DFT results

We ran SG4 on the cesium potassium gallium iodide CsK$_{3}$GaI$_{5}$ (space group P1, #1) (remark: doubtful: it includes the strain energy of another functional's geometry) and found that its energy relative to the composition-weighted average of K$_{4}$GaI$_{5}$ and Cs$_{4}$GaI$_{5}$ in their I4 forms is 9.534 meV/atom.